Computed values

quadruple perovskite DyCu₃Fe₄O₁₂ / r²SCAN+U / density 6.40 g/cm³ / energy above competing phases 23 meV/atom
BaCu6P2 in P4/mmm, element: Cu / r²SCAN+rVV10 / field gradient Vzz at Cu -3.14 10²¹ V/m² / asymmetry η of the gradient at Cu 0.99 / quadrupole coupling of ⁶³Cu 16.70 MHz / quadrupole resonance frequency of ⁶³Cu 9.62 MHz
K$_{4}$Sb$_{2}$Br$_{3}$Cl$_{9}$ in P$\bar{1}$, #2 / HSEsol / computed band gap 0.8 eV
spinel Li$_{2}$MnCl$_{4}$ / r²SCAN+U, fully quasi-harmonic / mean linear thermal expansion at 300 K in the full quasi-harmonic approximation by r2SCAN+U 38.1 10⁻⁶/K